DFT results

* H-terminated Si(100)-(2×1) (one H per dimer atom), band of the Si-H stretch of SiH bonded to three Si (3 modes per cell) at the reacting site after the step Si-H* + SiCl4 → Si-SiCl3* + HCl, 1.2 nm² cell: DFT-PBEsol (remark: the product may have lower forms) average interatomic distance in the bonds that stretch 1.503 Å
* Nb_Mo defect in freestanding single-layer 2H-MoS2 at +4% biaxial strain: dielectric-dependent range-separated hybrid r2SCAN (remark: such values missed their lab check) charge-state transition level (0/−) referenced to the VBM 0.79 eV, charge-state transition level (0/−) under the CBM 0.96 eV, vacuum-referenced (0/-1) charge transition level -5.57 eV
* amorphous 5:1:6 indium-gallium-zinc oxide, O atom (bonded to 2 In and 1 Ga at 1.83 to 2.19 Å), defect-free, quenched sample 2: r2SCAN with semicore states (remark: such values missed their lab check; a learned potential made the glass) nuclear quadrupole coupling constant C_Q of ¹⁷O 4.66 MHz
* monoclinic HfO2 in P2_1/c, no. 14, point defect Cu(i), charge +2, spin 1/2, about Ci symmetry, nucleus: Hf with 7 O at 2.04 to 2.23 Å and 1 Cu at 2.55 Å, 2.55 Å from the atom with the most spin, mean of 2 alike: r2SCAN on HSE06 geometries (remark: hardly checked against measurements for such a metal; the isotropic part lacks core polarization) A_iso(¹⁷⁷Hf) -5.89 MHz, axial part (A∥ − A_iso)/2 of the ¹⁷⁷Hf hyperfine tensor -0.32 MHz
* Ir + Hg system (two neutral atoms in free space), lowest electronic state found, relative to the separate atoms: scalar-relativistic PBE0 (remark: not checked against measurements) interaction energy ΔE_int at 1 Å 348.8 eV, interaction energy ΔE_int at 1.1 Å 221.4 eV
* ionizing collision of an electron with a free N2O molecule producing N2 + O⁺ + 2e, parent molecule: nitrous oxide: r2SCAN-D4//ωB97X-D3(BJ) thermochemical onset at 0 K 15.91 eV
* Al3Ni2 in P-3m1, no. 164, 0.2 at.% excess Al: RPBE + transition-state theory with r2SCAN vibrations (remark: the same calculation in r2SCAN missed its lab check on diffusion in compounds; leaves out a mechanism that could be faster; a lower path may exist) local Arrhenius slope −kB ∂ln D/∂(1/T) at 300 °C for net-transport, non-tracer D of Ni along c 2.72 eV, log10 of the mass-transport (non-tracer) diffusion coefficient of Ni along the c axis in cm²/s at 100 °C -38.9, log10 of the mass-transport (non-tracer) diffusion coefficient of Ni along the c axis in cm²/s at 300 °C -26.2, log10 of the mass-transport (non-tracer) diffusion coefficient of Ni along the c axis in cm²/s at 400 °C -22.6
* ferroelectric Pca21-phase Hf0.25Zr0.75O2 with uncompensated V_O (1.56% of O sites), stress-free, one quasi-random Zr24Hf8O63 cell, single domain, axis 1 the long one and 3 along the polarization as counted from fluorite: DFT (LDA) (remark: not checked against measurements) stiffness coefficient C11 405 GPa, stiffness coefficient C22 390 GPa, stiffness coefficient C33 358 GPa, stiffness coefficient C23 130 GPa, stiffness coefficient C13 129 GPa, stiffness coefficient C12 169 GPa
* non-crystalline InGaZnO4, O atom (bonded to 1 In and 2 Ga; 2.71 Å from the defect) at interstitial H (charge -1; as H on metal; nearest metals In at 2.1 Å, In at 2.1 Å, Zn at 2.7 Å, Ga at 2.7 Å and In at 2.7 Å): HSE06 on r2SCAN geometries (remark: such values missed their lab check; a learned potential made the glass; usually not the lowest form at this charge) nuclear quadrupole coupling constant C_Q of ¹⁷O 5.10 MHz
* pristine Ru(0001), reaction Hf(OiPr)4 → Hf(OiPr)3* + OiPr* (Hf(OiPr)4 = tetraisopropoxohafnium), 1.57 nm² cell: rev-vdW-DF2//r2SCAN+rVV10 (remark: r2SCAN+rVV10 missed its lab check on barriers; the saddle may be that of another motion) activation barrier from the adsorbed state 0.53 eV, saddle-point energy relative to the isolated reactants -2.18 eV
* 3C-SiC in F-43m, no. 216, point defect Pt(i): DFT-r2SCAN shortest Pt–C bond length, q = +2 1.86 Å, shortest Pt–C bond length, q = +1 1.97 Å, shortest Pt–C bond length, q = 0 2.00 Å
* amorphous SiO2 with a surface Si-CH3 density of 4.1 nm⁻², etch step (*O)3Si(CH3) + HF(g) → (*O)2SiF(CH3) + *OH (HF breaking the Si-O back bond), at the Si that starts bonded to O at 1.62, O at 1.64, O at 1.67 and C at 1.85 Å, whose 1.62 Å bond breaks, 1.45 nm² cell: r2SCAN+rVV10 (remark: this method missed its lab check on barriers; may include the release of crowding strain; one patch of a glass that a learned potential made; one site of one small amorphous model) activation energy from the adsorbed state 1.10 eV, ΔETS vs. isolated reactants 0.68 eV, reverse barrier height 0.88 eV